- isolated slab with 6 metal-atom layers built from bulk ferroelectric Pca21 ZrO2 in the (001) orientation, polar axis [001], 1 H2O added to each side of the 27 Å² surface cell, positive and negative refer to the as-cut polarization: HSE06 on r2SCAN+rVV10 geometries (remark: not checked against measurements; the film left that phase as it relaxed, and what it became depends on the search) excess energy per surface area (mean of both faces, relative to the crystal and free H2O at 0 K) 0.428 J/m², energy relative to the bulk monoclinic (P21/c) phase and free H2O at 0 K 181.5 meV per cation
- isolated slab with 8 metal-atom layers built from bulk ferroelectric Pca21 Hf0.5Zr0.5O2 in the (101) orientation, polar axis: c, ordering: alternate Hf/Zr planes, surface substitution: O → 2 F, count on each face: 1 per 37 Å² cell: one-shot HSE06 on r2SCAN+rVV10 orbitals and geometries (remark: not checked against measurements; includes the effect of the field from its faces' net charge; it may have no barrier to the lower form; only metastable) excess energy per surface area (mean of both faces, relative to the crystal and free HF and H2O at 0 K) 0.425 J/m², energy relative to the bulk monoclinic (P21/c) phase and free HF and H2O at 0 K 188.2 meV per cation, energy change from the bare film (per O replaced by 2 F, taking up HF and giving off H2O, negative if favorable) -3.165 eV